First-principles data

compound, system, theory, remark, result
clean C54-TiSi2(001), "surface Si atom (bonded to 4 Ti and 2 Si, and to Si of the adsorbate; level with the adsorbate-free surface's top heavy atom) beside reacted Si2H6 (split into 2 × SiH3 (on Si and Ti)), surface coverage 0.64 nm⁻²", PBEsol ΔSCF on r²SCAN+rVV10 geometries, "its lab check passed, but had no case like this; the thin slab distorts; the surface is metastable, as it has a lower form; other products may be lower", "core-level Si 2p3/2 binding energy (from the Fermi level, calibrated to one measured line) 99.39 eV; core-level Si 2p3/2 binding-energy shift (relative to the substrate's own line) 0.23 eV"
(101)-oriented α-cristobalite SiO2 with a single-silanol surface concentration of 4.9 × 10¹⁴ cm⁻², "Si atom (in C3H8Si; bonded to 3 C, and to O of the surface) of the adsorbed product of the step O-SiMe3* + H → O-SiMe2(CH2)* + H2 (earlier: SiMe3(NMe2) binds at O-H and loses NMe2 as HNMe2), surface coverage 0.61 nm⁻²", r²SCAN ΔSCF on r²SCAN+rVV10 geometries, "its lab check passed, but had no case like this; the product may have lower forms", "core-level Si 2p3/2 binding energy (from the vacuum level of the adsorbate-free surface, calibrated to one measured line) 106.67 eV; core-level Si 2p3/2 binding-energy shift (relative to the substrate's own line) -1.98 eV; initial-state part of the Si 2p3/2 shift (relative to the substrate's own line) -1.73 eV; final-state (screening) part of the Si 2p3/2 shift (relative to the substrate's own line) -0.25 eV"
"H/Si0.5Ge0.5(100)-(2×1) with two H per dimer, one on each atom", "surface Si atom (bonded to H and 2 Ge, and to O of the adsorbate; 0.3 Å above the adsorbate-free surface's top heavy atom) beside reacted N2O (split into N2 (with no bond to the surface) and O (on Si)), surface coverage 0.82 nm⁻²", PBEsol ΔSCF on r²SCAN+rVV10 geometries, one random arrangement of the alloy; other products may be lower, "core-level Si 2p3/2 binding energy (from the vacuum level of the adsorbate-free surface, calibrated to one measured line) 105.03 eV; core-level Si 2p3/2 binding-energy shift (relative to the substrate's own line) 0.95 eV"
"NiSi(010) (clean surface, Pnma indexing, b = shortest axis)", "surface Si atom (bonded to 4 Ni and Si, and to B of the adsorbate; 0.1 Å above the adsorbate-free surface's top heavy atom) beside reacted BF3 (split into BF2 (on Si) and F (on Si)), surface coverage 0.89 nm⁻²", r²SCAN ΔSCF on r²SCAN+rVV10 geometries, "its lab check passed, but had no case like this; the thin slab distorts; the surface is metastable, as it has a lower form; other products may be lower", "core-level Si 2p3/2 binding energy (from the Fermi level, calibrated to one measured line) 98.94 eV; core-level Si 2p3/2 binding-energy shift (relative to the substrate's own line) -0.62 eV; initial-state part of the Si 2p3/2 shift (relative to the substrate's own line) -0.69 eV; final-state (screening) part of the Si 2p3/2 shift (relative to the substrate's own line) 0.07 eV"
"Si(100)-(2×1), with one H on each dimer atom", "surface Si atom (bonded to H and 2 Si, and to O of the adsorbate; 0.1 Å above the adsorbate-free surface's top heavy atom; one of 2 alike) beside reacted N2O (split into N2 (with no bond to the surface) and O (on Si)), coverage 0.85 per nm²", HSE06 ΔSCF on r²SCAN+rVV10 geometries, other products may be lower, "core-level Si 2p3/2 binding energy (from the vacuum level of the adsorbate-free surface, calibrated to one measured line) 105.07 eV; core-level Si 2p3/2 binding-energy shift (relative to the substrate's own line) 1.16 eV"
beta-Si3N4 (0001) (clean surface), "surface Si atom (bonded to 3 N, and to N of the adsorbate; 0.3 Å below the adsorbate-free surface's top heavy atom) beside reacted SiMe3(NMe2) (split into C4H11NSi (on N and Si), H (on N) and CH3 (on Si)), surface coverage 0.67 nm⁻²", r²SCAN ΔSCF on r²SCAN+rVV10 geometries, "its lab check passed, but had no case like this; the surface is metastable, as it has a lower form; other products may be lower", "core-level Si 2p3/2 binding energy (from the vacuum level of the adsorbate-free surface, calibrated to one measured line) 107.97 eV; core-level Si 2p3/2 binding-energy shift (relative to the substrate's own line) 1.16 eV; initial-state part of the Si 2p3/2 shift (relative to the substrate's own line) 1.10 eV; final-state (screening) part of the Si 2p3/2 shift (relative to the substrate's own line) 0.06 eV"
bare (-111) surface of monoclinic HfO2, "Si atom (in Cl3Si; bonded to 3 Cl, and to O of the surface) of reacted SiCl4 (split into Cl3Si (on Hf and O) and Cl (on Hf)), surface coverage 0.76 nm⁻²", HSE06 ΔSCF on r²SCAN+rVV10 geometries, "its lab check passed, but had no case like this; other products may be lower", "core-level Si 2p3/2 binding energy (from the vacuum level of the adsorbate-free surface, calibrated to one measured line) 109.13 eV"
Si-terminated bare CoSi2(111) surface (outermost trilayer Si-Co-Si), "surface Si atom (bonded to H, 3 Co and 3 Si, and to Si of the adsorbate; 0.1 Å below the adsorbate-free surface's top heavy atom) beside reacted Si2H6 (split into SiH3 (on Co) and SiH3 (on Co and Si)), surface coverage 0.91 nm⁻²", r²SCAN ΔSCF on r²SCAN+rVV10 geometries, "its lab check passed, but had no case like this; other products may be lower", "core-level Si 2p3/2 binding energy (from the Fermi level, calibrated to one measured line) 99.43 eV; core-level Si 2p3/2 binding-energy shift (relative to the substrate's own line) 0.04 eV; initial-state part of the Si 2p3/2 shift (relative to the substrate's own line) 0.02 eV; final-state (screening) part of the Si 2p3/2 shift (relative to the substrate's own line) 0.02 eV"
amorphous Al2O3 with a surface fluorine density of 7.2 nm⁻², "Si atom (bonded to 2 H and 2 Cl) of intact adsorbed SiH2Cl2, surface coverage 0.90 nm⁻²", r²SCAN ΔSCF on r²SCAN+rVV10 geometries, "its lab check passed, but had no case like this; one small patch, and a learned potential made the glass; the surface is metastable, as it has a lower form", "core-level Si 2p3/2 binding energy (from the vacuum level of the adsorbate-free surface, calibrated to one measured line) 108.91 eV"
Si-face 4H-SiC(0001) with 1 ML of H in on-top sites, "surface Si atom (bonded to 3 C, and to O and Ru of the adsorbate; 0.1 Å above the adsorbate-free surface's top heavy atom; one of 2 alike) beside reacted RuO4 (split into ORu (on C and Si) and 3 × OH (with H from the slab, on Si)), surface coverage 1.02 nm⁻²", HSE06 ΔSCF on r²SCAN+rVV10 geometries, "its lab check passed, but had no case like this; other products may be lower", "core-level Si 2p3/2 binding energy (from the vacuum level of the adsorbate-free surface, calibrated to one measured line) 106.04 eV; core-level Si 2p3/2 binding-energy shift (relative to the substrate's own line) 0.40 eV"
adsorbate-free Rh (111) facet, "Si atom (in C4H12N2Si; bonded to 2 N, and to 3 Rh of the surface) of reacted SiH2(NMe2)2 (split into C4H12N2Si (on Rh) and 2 × H (on Rh)), surface coverage 1.01 nm⁻²", RPBE ΔSCF on r²SCAN+rVV10 geometries, "its lab check passed, but had no case like this; other products may be lower", "core-level Si 2p3/2 binding energy (from the Fermi level, calibrated to one measured line) 99.98 eV"
"bare, unpassivated (110) RuAl", "Si atom (bonded to 2 H, and to 2 Ru of the surface) of intact adsorbed SiH2, surface coverage 1.00 nm⁻²", RPBE ΔSCF on r²SCAN+rVV10 geometries, "its lab check passed, but had no case like this; at best metastable, as a reacted form is lower", "core-level Si 2p3/2 binding energy (from the Fermi level, calibrated to one measured line) 98.78 eV"